PBE gives beta-lead(IV) oxide (under uniaxial strain of +1.6% in the [110] direction) an energy relative to the unstrained cell of 1.853 meV/atom and a uniaxial stress, positive in tension of 2.659 GPa.
PBE predicts that Mg₃SbBi (space group No. 156) (under biaxial strain of +1.6% in the (0001) plane) has an energy relative to the unstrained cell of 3.906 meV/atom and a mean in-plane stress, positive in tension of 1.317 GPa.
SevenNet-0 (machine-learned potential) gives TaNbO₅ (space group No. 10) (under biaxial strain of -0.5% in the (100) plane) an energy relative to the unstrained cell of 0.551 meV/atom and a mean in-plane stress, positive in tension of -1.388 GPa.
GFN1-xTB (tight binding) predicts that Al₅GaP₆ (space group No. 157) (under biaxial strain of -0.8% in the (0001) plane) has an energy relative to the unstrained cell of 1.371 meV/atom and a mean in-plane stress, positive in tension of -1.304 GPa.
PET-OMat-S (machine-learned potential) gives Cr₃MnSe₄ (space group No. 10) (under uniaxial strain of +1.2% in the [100] direction) an energy relative to the unstrained cell of 0.437 meV/atom and a uniaxial stress, positive in tension of 0.623 GPa.
SevenNet-0 (machine-learned potential) gives Ba₃ZrTi₂O₉ (space group No. 123) (under biaxial strain of +1.5% in the (100) plane) an energy relative to the unstrained cell of 5.770 meV/atom and a mean in-plane stress, positive in tension of 4.312 GPa.
GFN1-xTB (tight binding) predicts that ordered Si₀.₅Ge₀.₅ (space group No. 166) (under uniaxial strain of -2% in the [112̄0] direction) has an energy relative to the unstrained cell of 3.195 meV/atom and a uniaxial stress, positive in tension of -2.183 GPa.
r2SCAN+rVV10 predicts that ordered Sc₀.₅Al₀.₅N (space group No. 166) (under biaxial strain of +1% in the (101̄0) plane) (remark: doubtful: it includes the strain energy of another functional's geometry) has an energy relative to the unstrained cell of 1.054 meV/atom.